At the HSE06 hybrid DFT level, the vacancy–H complex (Vac(O)–H(i)) in A-type lanthana (charge -3, spin 1, on the O site with 4 La at a mean 2.39 Å, about C3v symmetry) (remark: not fully relaxed) shows a spin population summed over all H atoms of 0.04 electrons, a spin population summed over all La atoms of 1.13 electrons and a spin population summed over all O atoms of 0.83 electrons.

At the PBEsol on HSE06 geometries level, the Ti–H complex (Ti(Hf)–H(i)) in HZO (space group Pc) (polar o-phase, layer-ordered Hf/Zr (alternating (001) planes), q = -3, S = 1 state, quasi-C1 symmetry) shows a spin population summed over all H atoms of 0.02 electrons, a spin population summed over all Hf atoms of 0.06 electrons, a spin population summed over all O atoms of 0.27 electrons, a spin population summed over all Ti atoms of 1.43 electrons and a spin population summed over all Zr atoms of 0.21 electrons.